Simulation summary

| Compound | Symmetry | System | Method | Remark | Result |
|---|---|---|---|---|---|
| LiRuAl₂ | #225 | at the lattice parameters of LiRuGa₂ | DFT-LDA | - | electronic density of states near the Fermi level (within about 0.2 eV) 0.370 states/eV per atom; avg. Fermi velocity vF 7.509 10⁵ m/s |
| BeZnS2 | P3m1 | - | WC | without LO-TO splitting | highest-frequency Γ mode without LO–TO splitting 564 cm⁻¹ |
| PtAlCu2 | I-4m2 | - | MACE-MPA-0 (machine-learned potential) | - | Voigt–Reuss–Hill shear modulus 51.99 GPa; Young's modulus E in the Hill approximation 140.6 GPa; second-order elastic constant C11 210.3 GPa; second-order elastic constant C12 122.3 GPa; second-order elastic constant C13 145.0 GPa; second-order elastic constant C33 181.7 GPa |
| ordered Ga₀.₅Al₀.₅P | #156 | - | PET-OMAD-S (machine-learned potential) | - | cell volume per atom 20.3 Å^3/atom |